Computed values

RbTlS (space group C2/m) / r²SCAN / lattice constant a 13.41 Å / lattice constant b 4.421 Å / lattice constant c 7.721 Å
CsCl-type TmCd (space group Pm-3m) / PBEsol / lattice constant a 3.696 Å / density 9.253 g/cm³ / mean distance to the nearest neighbour 3.201 Å / shortest distance between two atoms 3.201 Å [experiment: a = 3.66 Å]
Ag5In (space group R3m), Hg substituting for In, 1 in 4 / r²SCAN / lattice constant a 2.987 Å / lattice constant c 42.53 Å / mean distance from the doped site to its 12 nearest neighbours 3.003 Å / change in volume per atom -0.376 %
B20 NiSi (space group P213), Mg substituting for Si, 1 in 16 / r²SCAN / lattice constant a 4.477 Å / mean distance from the doped site to its 7 nearest neighbours 2.524 Å / change in volume per atom 0.821 %
AlBi2LaO6 (space group R3) / PBEsol / lattice constant a 5.833 Å / lattice constant c 14.44 Å
ZnLi2GeS4 (space group Pc), Al dopant on a Ge site (Al(Ge)), site fraction 1/8 / r²SCAN / lattice constant a 6.246 Å / lattice constant b 6.534 Å / lattice constant c 10.02 Å / mean distance from the doped site to its 4 nearest neighbours 2.250 Å / change in volume per atom -0.047 %
InRh3Mg2 (space group P4/mmm), Sn dopant on an In site (Sn(In)), site fraction 1/4 / r²SCAN / lattice constant a 3.143 Å / lattice constant c 9.317 Å / mean distance from the doped site to its 8 nearest neighbours 2.708 Å / change in volume per atom 0.034 %
M-type LuTaO4 (space group C2/c), Re substituting for Lu, 25% Re / HSE06 / lattice constant a 6.890 Å / lattice constant b 10.94 Å / lattice constant c 4.959 Å / mean distance from the doped site to its 8 nearest neighbours 2.350 Å / change in volume per atom -0.952 %